SnGeMoO6 (space group P42nm), at 300 K; DFT-r2SCAN; median free path ℓ of the phonons that carry heat: 30 nm; median group velocity of heat-carrying phonons: 3.7 km s⁻¹; median phonon lifetime (heat-carrying modes): 7.2 ps
AgC4O12Zn3 (space group C2); DFT-r2SCAN; phonon band center: 538 cm-1; equivalent Debye temperature for the first phonon frequency moment: 1032 K; largest phonon band gap: 276 cm-1; E_ZPE: 100.1 meV/atom; c_v at 298 K: 0.585 J/(g K)